Formula  System  Functional  Remark  Result
surface-hydroxylated m-HfO2(001) (7.6 OH_br/nm²)  C atom (in C6H18N3Sn; bonded to 3 H and N; C-N 1.47 Å) of the adsorbed product of the step O-H* + Sn(NMe2)4 → O-Sn(NMe2)3* + HNMe2, θ = 0.95 nm⁻²  r²SCAN+rVV10  the product may have lower forms  shortest C-H bond distance 1.09 Å; longest C–H bond length 1.10 Å; height relative to the topmost heavy atom of the surface before adsorption 1.7 Å
C dangling bond (three Si back bonds) near the interface of SiO2 with the polar faces of 4H-SiC  0.8 Å into the 4H-SiC from interface 2, the C face, (000-1), of 4H-SiC against SiO2, total charge 0, reaction: C-F + H2O → C-OH + HF  HSE06 hybrid DFT  one path at one site in one model; not checked against measurements  TS energy vs. isolated neutral passivated site + H2O(g) 3.73 eV; relative energy of the final state (zero = neutral passivated site alone + H2O gas) -0.15 eV